We ran mBEEF on a neutral vacant scandium site in scandium oxide Sc3O (P6322, hexagonal) (O-rich environment, 24 atoms per supercell) (remark: doubtful: it includes the strain energy of another functional's geometry) and found that its formation energy is -0.2 eV.
When a neutral cadmium self-interstitial in ordered Mg0.5Cd0.5S (Pmc21, orthorhombic) (32 atoms per supercell, pure elements as reference) is calculated with HSE06, the formation energy is 2.8 eV.
When a neutral Nb-on-Pt antisite (site 2 of 4) in Zr2NbPt9 (P4/mmm) (24-atom cell, from the pure elements) is calculated with LDA (remark: doubtful: it includes the strain energy of another functional's geometry), the formation energy is 1.2 eV.
When neutral hydrogen in an interstitial position in TiNb2Al2 intermetallic (P4/mbm, tetragonal) (30 atoms per supercell, pure elements as reference) is calculated with rev-vdW-DF2 (remark: doubtful: it includes the strain energy of another functional's geometry), the formation energy is -1.0 eV.
When neutral hydrogen in an interstitial position in yttrium scandium tantalum oxide YScTa2O8 (P2, monoclinic) (24 atoms per supercell, pure elements as reference) is calculated with PET-OMat-S (machine-learned potential), the formation energy is 1.1 eV.
We ran PET-MAD-S 1.6+D3(BJ) (machine-learned potential) on a neutral sulfur-on-zinc antisite defect (site 2 of 2) in magnesium zinc sulfide MgZn2S3 (P31m, trigonal) (36 atoms per supercell, pure elements as reference) and found that its formation energy is 4.3 eV.
We ran WC on a neutral Ga vacancy (site 1 of 3) in Ga6PAs5 (P-4m2) (24-atom cell, from the pure elements) (remark: doubtful: it includes the strain energy of another functional's geometry) and found that its formation energy is 3.1 eV.
We ran r2SCAN+D3(BJ)+SOC on a neutral vacant silver site in Rh2AgZn3 intermetallic (Cmmm, orthorhombic) (24 atoms per supercell, pure elements as reference) and found that its formation energy is 0.6 eV.